A Cd-on-Ag substitution in tetragonal Sc2AgAl2 (space group P4/mbm) (1 of 6 replaced) was studied in r2SCAN+SOC (remark: doubtful: it includes the strain energy of another functional's geometry), where its substitution energy equals -0.1 eV.
A neutral Zr vacancy in ZrAsS (space group C2/m) (30-atom cell) was studied in DFT (PBEsol), where its density of states within about 0.4 eV of the Fermi level equals 0.295 states/eV per atom.
Within HSEsol, Y2Rh2Zn (space group C2/c) is found to have a density of states within about 0.2 eV of the Fermi level of 0.407 states/eV per atom.
The (0 1 0) facet of monoclinic Sc6O5 (space group C2/m) (slab thickness = 9.4 Å) was studied in HSE06 hybrid DFT (remark: doubtful: it includes the strain energy of another functional's geometry), where its surface energy equals 1.4 J/m².
Within N12, neutral C in an interstitial position in trigonal ScHf3Zn8 (space group P3m1) (supercell size: 36 atoms) is found to have a density of states within about 0.4 eV of the Fermi level of 0.775 states/eV per atom.
The (10-10) facet of trigonal FeCo8Ni3 (space group P-31m) (slab thickness = 11.1 Å) was studied in r2SCAN meta-GGA, where its surface energy equals 2.6 J/m².
A neutral Se vacancy (next to 3 Mo) in WMo3Se4Te4 (space group Pmm2) (24-atom cell) was studied in r2SCAN+rVV10, where its mean outward shift of the defect site's first shell of neighbours equals -0.047 Å and its largest shift of a host atom equals 0.128 Å.
Within DFT (PBEsol), the (10-10) facet of hexagonal La6GaSn2 (space group P-62m) (slab thickness = 7.1 Å) is found to have a density of states within about 0.2 eV of the Fermi level of 1.394 states/eV per atom.
Within r2SCAN+SOC, a neutral As antisite on the Sc site (5-fold site) in hexagonal Sc10As3Se3 (space group P-62m) (vs. pure elements, 32 atoms/cell) (remark: doubtful: it includes the strain energy of another functional's geometry) is found to have a formation energy of -0.3 eV.
A neutral Se antisite on the Te site in orthorhombic Cd8S5SeTe2 (space group Pmm2) (supercell size: 32 atoms) was studied in HSEsol, where its computed widest gap near the Fermi level equals 1.198 eV and its computed gap between filled and empty levels equals 1.198 eV.
A Li-on-Pd substitution in tetragonal Fe2RhPd (space group P4/mmm) (1 of 8 replaced) was studied in DFT (PBEsol), where its density of states within about 0.4 eV of the Fermi level equals 0.888 states/eV per atom, its net spin moment of the cell equals 0.000 μB and its largest spin moment on one atom equals 2.833 μB.
Within PBEsol+D3, the (11-20) facet of rhombohedral InAu2Sb (space group R-3m) (slab thickness = 10.4 Å) (remark: doubtful: the cell's symmetry or starting geometry may have kept it from a lower structure) is found to have a density of states within about 0.2 eV of the Fermi level of 0.531 states/eV per atom.
Within r2SCAN meta-GGA, a Cd-on-Zn substitution in hexagonal Hf4ZnN3 (space group P63/mmc) (1 of 6 replaced) is found to have a density of states within about 0.4 eV of the Fermi level of 0.318 states/eV per atom.
tetragonal Sc5SiS4 (space group I4/m) was studied in DFT (PBEsol) (remark: without LO-TO splitting), where its highest zone-center phonon equals 397 cm⁻¹.
A Se-on-Ni substitution in cubic Ni2SiO4 (space group Fd-3m) (1 of 8 replaced) was studied in HSE06 hybrid DFT, where its mean distance from the doped site to its 6 nearest neighbours equals 2.284 Å and its change in volume per atom equals 6.583 %.
Within DD-r2SCANH, a neutral vacant Mg site (site 2 of 2) in orthorhombic MgZnO2 (space group C222) (supercell size: 24 atoms) is found to have a computed gap between filled and empty levels of 2.616 eV, a net spin moment of the cell of 2 μB and a largest spin moment on one atom of 0.518 μB.
Within DFT (PBEsol), cubic LaLu3Al4O12 (space group Im-3m) (remark: doubtful: the cell and its end members may not have kept one structure) is found to have an energy of mixing from LaAlO3 and LuAlO3 in the Pm-3m structure of 3.582 meV/atom.
Within r2SCAN meta-GGA, Nb substituting for Mg in chalcopyrite MgSiP2 (space group I-42d) (1 in 10) is found to have a lattice constant a of 5.681 Å, a lattice constant c of 10.30 Å, a mean distance from the doped site to its 4 nearest neighbours of 2.464 Å and a change in volume per atom of -0.023 %.
Within RS-DDH, a neutral vacant Na site in antifluorite Na2Se (supercell size: 24 atoms) (remark: doubtful: the cell's symmetry or starting geometry may have kept it from a lower structure) is found to have a computed gap between filled and empty levels of 0.000 eV.
A neutral vacant Ti site (next to 6 Au, 6 Ti and 2 Zr) in tetragonal ZrTi3Au4 (space group P4mm) (supercell size: 32 atoms) was studied in r2SCAN meta-GGA, where its mean outward shift of the defect site's first shell of neighbours equals -0.051 Å and its largest shift of a host atom equals 0.315 Å.
Within r2SCAN meta-GGA, a Sb-on-Ta substitution in tetragonal TaWN (space group P4/nmm) (1 of 8 replaced) is found to have a density of states within about 0.4 eV of the Fermi level of 0.248 states/eV per atom.
The (1 0 0) facet of tetragonal SrAgZnSi2 (space group I-4m2) (slab thickness = 4.3 Å) was studied in HSE03 (remark: doubtful), where its density of states within about 0.2 eV of the Fermi level equals 0.298 states/eV per atom.
The (11-20) facet of rhombohedral InTeS2 (space group R-3m) (slab thickness = 3.8 Å) was studied in HSE06 hybrid DFT, where its ionization energy equals 5.7 eV.
A neutral Ca antisite on the Au site in tetragonal CaAuZn2Ge (space group I4mm) (supercell size: 25 atoms) was studied in vdW-DF3-opt1, where its density of states within about 0.4 eV of the Fermi level equals 0.337 states/eV per atom.
A Zr-on-Nb substitution in B-Nb2O5 (1 of 8 replaced) was studied in mBEEF, where its net spin moment of the cell equals 0.999 μB and its largest spin moment on one atom equals 0.641 μB.
Within HSE06 hybrid DFT, a neutral vacant Se site (4-fold site) in trigonal K3BiAs6Se12 (space group P-3) (vs. pure elements, 44 atoms/cell) (remark: doubtful: it includes the strain energy of another functional's geometry) is found to have a formation energy of 1.2 eV.
Within r2SCAN meta-GGA, a neutral Cs vacancy in CsLiMgS2 (space group I-4m2) (25-atom cell) is found to have a mean outward shift of the defect site's first shell of neighbours of -0.034 Å and a largest shift of a host atom of 0.209 Å.
Within PET-OMat-S (machine-learned potential), the (1 0 0) facet of tetragonal Zr2WSi2 (space group P4/mbm) (slab thickness = 10.0 Å) is found to have a surface energy of 2.4 J/m².
Within PET-OMat-S (machine-learned potential), an I-on-Te substitution (4-fold site) in orthorhombic Sc3Te4 (space group Pbam) (1 of 16 replaced) is found to have a substitution energy of 0.2 eV.
The (1 1 0) facet of orthorhombic UAu2Al2 (space group Cmme) (slab thickness = 8.5 Å) was studied in rVV10 (remark: not the ground state), where its magnetic moment equals 0.6 μB per atom.
orthorhombic MnRhP (space group Pnma) was studied in r2SCAN meta-GGA, where its lowest optical phonon at the zone centre (negative if imaginary) equals 92.10 cm⁻¹.
Within r2SCAN+D4, the (0 1 0) facet of orthorhombic In2Ga3AsSb4 (space group Imm2) (slab thickness = 8.8 Å) is found to have an electron affinity of 4.2 eV.